{"formula": "amorphous In-Ga oxide (In:Ga = 2:1)", "case": "In atom (bonded to 6 O; 3.02 Å from the defect) at an O vacancy holding two H (charge 0; as two H on metals; the missing O was bonded to 1 In and 2 Ga; nearest metals Ga at 1.9 Å, Ga at 2.0 Å, In at 2.5 Å, In at 3.1 Å and In at 3.3 Å)", "xc": "r2SCAN meta-GGA", "remark": "such values missed their lab check, which had only other elements; a learned potential made the glass; the sign means little, as η is near 1", "quadrupole coupling C_Q of ¹¹⁵In [MHz]": 216, "field-gradient asymmetry η": 0.94}
{"formula": "amorphous In-Zn-O with In:Zn = 2:1", "case": "In atom (bonded to 6 O at 2.13 to 2.37 Å), quenched sample no. 8, free of defects", "xc": "HSE06 on r2SCAN geometries", "remark": "such values missed their lab check, which had only other elements; a learned potential made the glass", "quadrupole coupling C_Q of ¹¹⁵In [MHz]": 165}